Simulation summary

We ran r2SCAN on tetragonal AsPScZr (P4/mmm, No. 123) and found that its bulk modulus K is 117 GPa.
We ran r2SCAN on Sr2HoCu2GaO7 (Ima2) and found that its bulk modulus K is 124 GPa.